First-principles data

When Tl-doped SnS (10^18.8 cm⁻³) grown at 300 °C with an anion share of 1 is calculated with VASP (PBEsol with hybrid band edges), the log10 of the hole concentration in cm⁻³ is 18.81, the acceptor level EA is 0.00175 eV, the solid solubility as log10(atoms/cm³) is 19.97 and the thermodynamic supersaturation is -0.299 eV.
We ran VASP (PBE, half hole) on the Si–CH2–Si(O) dimer functionalized with H3CO– (left) and –NH2 (right) at +0.2% applied strain and found that its ΔEB(O 1s) is 0.11 eV, its ΔEB(N 1s) is 0.13 eV, its Si 2p core-level shift of the left atom is 1.20 eV and its Si(2p) core-electron binding energy shift at the right atom is 1.25 eV.
When BeCo3Si2 (space group P-3m1) is calculated with DFT-PBE, the total magnetic moment per atom is 0.22 μB/atom.
When P2Ra2Zn (space group Ibam) is calculated with an estimate of the branch point (r2SCAN+rVV10), the branch-point energy EBP above the valence-band edge is 0.41 eV.